First-principles data

Formula & Space group & Method & Phonon energy ħω below which 50% of the resistivity ρ(77 K) arises [meV] \\
\hline
SrBi3 & Pm-3m & PBEsol + SOC & 5.3 \\